{"formula": "Zr₃SnO₈", "sg": "P1, #1", "xc": "r²SCAN", "energy gain upon hole self-trapping [eV]": 0.67, "hole polaron level depth (ε_pol − E_VBM) [eV]": 1.76}
{"formula": "Li3Sc5Te8", "sg": "R-3m", "xc": "r2SCAN+rVV10", "net magnetization [μB/atom]": 0.00}
{"formula": "MnNi₂ (1 1 8)", "sg": "I4₁/amd, #141", "xc": "r²SCAN", "specific surface energy [J/m^2]": 2.22}
{"formula": "MgC₂₀N₂F₂₈", "sg": "P1̄, #2", "case": "Ag_{Mg}", "xc": "the study of a defect (r2SCAN+rVV10, against HSE06's band edges)", "defect formation energy (DFE) with EF at the center of the band gap, under defect-favoring growth conditions [eV]": -2.64}
{"formula": "RhAs2", "sg": "P21/c", "measured": "density = 8.15 g/cm³ (arsenopyrite, 298 K)", "xc": "r2SCAN+rVV10", "crystal density [g/cc]": 8.09, "signed distance to the hull of all other phases (positive above) [meV atom⁻¹]": -71, "E_coh [eV/atom]": 4.56}
{"formula": "Cu₈CdBe₁₅Ga₈Te₃₂", "sg": "P4̄, #81", "xc": "HSEsol", "calculated band gap Eg [eV]": 1.63}
{"formula": "HfNi₃Ge₂ (1 0 0)", "sg": "C2/m, #12", "xc": "r²SCAN", "H adsorption energy (r2SCAN) [eV]": -0.91, "S adsorption energy (r2SCAN) [eV]": -2.78, "r2SCAN-calculated ΔΔE_ads(H − S) [eV]": 1.86}
{"formula": "SrMgPd", "sg": "Pnma", "case": "(210) surface", "xc": "r²SCAN", "E_vac − EF [eV]": 2.97}
{"formula": "SrNi4As2", "sg": "R-3m", "xc": "PBEsol", "bulk elastic modulus [GPa]": 113}
{"formula": "Zr₁₆PtAs₁₅", "sg": "Im3̄m, #229", "xc": "r²SCAN", "formation energy per atom [eV/atom]": -1.26}
{"formula": "Ag₈Hg₄Sn₃TcSe₁₆", "sg": "Cm, #8", "xc": "r2SCAN+rVV10", "average volume per atom [Å3/atom]": 27.2}
{"formula": "BaNiTeO₆", "sg": "P312, #149", "xc": "r²SCAN", "bulk elastic modulus [GPa]": 106}
{"formula": "Mg₃Hg₁₂VSe₁₆", "sg": "R3m, #160", "xc": "r2SCAN+rVV10", "remark": "the magnetic order is undecided", "site magnetic moment (max.) [μB]": 2.14, "Js [T]": 0.00, "abs(P(EF)) [%]": 0.00, "ferromagnetic stabilization energy relative to the lowest competing magnetic order [meV per magnetic atom]": -3}
{"formula": "ScRhGe (2 0 1)", "sg": "Pnma, #62", "xc": "r2SCAN+rVV10", "specific surface energy [J/m^2]": 1.95}
{"formula": "NaGa(SO₄)₂", "sg": "C2/m, #12", "xc": "HSE06", "calculated smallest direct band-gap energy Eg,dir [eV]": 6.92}
{"formula": "Mn₂TaSe₆ (2 0 1̄)", "sg": "C2/m, #12", "xc": "r2SCAN+rVV10", "E_vac − EF [eV]": 5.18}
{"formula": "Ag8Ga8TeSe7S8", "sg": "P1", "xc": "r2SCANh", "formation energy per atom [eV/atom]": -0.61}
{"formula": "Ga₂Te₃ (gallium sesquitelluride)", "sg": "R3̄c, #167", "measured": "Ga2Te3 (sphalerite type, F-43m): band gap = 1.1 eV", "xc": "HSE06", "calculated band gap Eg [eV]": 0.00}
{"formula": "NiPdSi₂ (1 1 0)", "sg": "Pmc2₁, #26", "case": "non-spin-polarized", "xc": "r²SCAN", "E_vac − EF [eV]": 4.79}
{"formula": "Li6Si2O7", "sg": "P-421m", "xc": "r²SCAN", "hole polaron level depth (ε_pol − E_VBM) [eV]": 2.95, "energy gain upon hole self-trapping [eV]": 1.265}
{"formula": "In₃AlO₆ (213̄4)", "sg": "R3̄, #148", "xc": "HSE06, as a correction to r2SCAN+rVV10", "IP_HSE06 [eV]": 7.01, "HSE06 electron affinity of the most stable surface [eV]": 3.62}
{"formula": "V4Al2CN", "sg": "P-3m1", "xc": "r²SCAN", "calculated band gap Eg [eV]": 0.00}
{"formula": "BiMnO(AsO₄)", "sg": "P1̄, #2", "case": "(0 1 0) face", "xc": "r2SCAN+U", "specific surface energy [J/m^2]": 0.62}
{"formula": "Mg₃Hg₂Se₅", "sg": "C2, #5", "case": "neutral V_{Se}, Se-rich growth conditions", "xc": "r2SCAN+rVV10", "formation enthalpy [eV]": 2.36}